Calculated properties

When the loss of one H atom from adsorbed CH₃OH to the Mo(110) surface, leaving CH₃O* and H*, at a N(CH₃)₂ precoverage of 4.5 per nm² (1.12 nm² cell) is calculated with RPBE//rev-vdW-DF2 (remark: not checked against measurements; the layer rearranges into a higher form than its reference, and a lower one may exist), the ΔE_r (each adsorbed species calculated separately) is -0.90 eV.
We ran rev-vdW-DF2 on r2SCAN+rVV10 geometries on the reaction Ge-Se + CH3OH → Ge-OCH3 + H-Se of one molecule with one Ge-Se bond in GeSe in the amorphous state (mean over 3 typical bonds) (remark: the same calculation in r2SCAN+rVV10 missed its lab check on reaction energies; a learned potential made the glass; many such bonds gave no path; at some sites the search may have missed a lower form; at some sites it includes a lasting rearrangement of the glass) and found that its energy change on reaction, starting from the free gas and the gas-free glass (negative when favoured) is 1.52 eV.
When the reaction MoOBr* → MoO* + Br* on Si-terminated Mo5Si3(110) is calculated with optB88-vdW//rev-vdW-DF2 (remark: this method puts whole depositions too far uphill), the ΔE_r (each adsorbed species calculated separately) is 0.18 eV.
When the reaction Hf(NH2)CpCl2* → HfCpCl2* + NH2* on Hf/N-terminated HfN(100) is calculated with rev-vdW-DF2 (remark: this method puts whole depositions too far uphill), the ΔE_r (each adsorbed species calculated separately) is 0.68 eV.
When the etch step (*Si)2(*SiCl)SiCl + ClF(g) → (*Si)2SiClF + *SiCl2 (ClF breaking the Si-Si dimer bond) on dimerized Si(100)-(2×1) with one terminal Si-Cl bond per dimer atom (1.18 nm² cell) is calculated with r2SCAN+rVV10 (remark: not checked against measurements; the molecule's second half may instead land elsewhere or escape), the ΔE_rxn from isolated reactants to product is -3.85 eV.
When the elementary step SiHBr₃* → SiHBr₂* + Br* on the Si-terminated ZrSi₂(021) surface, axes c < a < b is calculated with r2SCAN+rVV10//rev-vdW-DF2 (remark: not checked against measurements), the ΔE_r (each adsorbed species calculated separately) is -1.90 eV.
When the reaction Cu(C2H5)* → Cu* + C2H5* on Al/Cu-terminated θ-CuAl2(101) is calculated with optB88-vdW//rev-vdW-DF2 (remark: this method puts whole depositions too far uphill), the ΔE_r (each adsorbed species calculated separately) is -0.29 eV.
When the dissociation of adsorbed cyclo[CH(SiI₂)CHCHCHCH] into adsorbed Cp and SiI₂ on the Si-terminated HfSi(210) surface (lattice parameters b < c < a) is calculated with rev-vdW-DF2 (remark: not checked against measurements), the ΔE_r (each adsorbed species calculated separately) is -0.42 eV.